At the DFT-r2SCAN level, the trigonal intermetallic Y3Co2(10-11) surface (P-3m1) (9.8 Å film) shows a work function Φ of 2.94 eV.